Calculated properties

[PBEsol] TiAl [No. 12], (001) facet, 4.3 Å slab: WF = 3.98 eV
[r2SCAN+SOC] ZrC, (110)-oriented film, thickness ≈ 8 Å, Ti substituted for the outermost Zr: WF = 4.14 eV
[PBE] PbMgO2 [P4/nmm], (100) surface, 4.8 Å film: WF = 4.36 eV
[PBE+D3(BJ)] VPBr [P3m1], sheet, 1 layer (remark: doubtful): WF = 5.08 eV